Simulation summary

reduced-density amorphous InGaZnO$_{4}$ (ρ = 4.75 g cm⁻³), O atom (bonded to 1 In and 2 Ga at 1.82 to 2.26 Å), defect-free quenched configuration #6 by HSE06 on r2SCAN geometries (remark: such values missed their lab check; a learned potential made the glass) -> oxygen-17 quadrupolar coupling C_Q 5.73 MHz